Q: What does ωB97X-D3(BJ) give for the transition state of the gas-phase ligand exchange PtH2(MeCp)(CH3) + BH3 → PtH3(MeCp) + BH2CH3 (reaction path with spin multiplicity 1)?
A: The interatomic distance R(B-C) of the incipient bond is 2.42 Å and the B–C Mayer bond order (forming bond) is 0.19.